First-principles data

## Hg9Be2MgS6Te6 (space group #8)
r2SCAN+D3(BJ) results
energy of mixing from BeHg3S2Te2 and MgHg3S2Te2 in the R3m structure: -6.109 meV/atom